single Pd atom adsorbed at the B step edge (triangular microfacet) of Cu(111); transition-state theory on PBEsol with r²SCAN+rVV10's prefactor (remark: the same calculation in r2SCAN+rVV10 missed its lab check on barriers); hopping rate per path along the step edge, at its foot, at 25 °C: 220000 s⁻¹; hopping rate per path along the step edge, at its foot, at 100 °C: 5.4e+06 s⁻¹; hopping rate per path along the step edge, at its foot, at 250 °C: 2.1e+08 s⁻¹; hopping rate per path along the step edge, at its foot, at 400 °C: 1.6e+09 s⁻¹
RhAl in Pm-3m, no. 221, substitutional Fe on the Rh sublattice at an anti-phase boundary on (110), 1/2[1-11] shift, after a sideways translation away from the ideal geometry; RPBE on r²SCAN geometries (remark: not checked against measurements; the guest's magnetic state differs between sites; this method finds another magnetic state); segregation energy at the site closest to the fault plane (negative = bound): 0.383 eV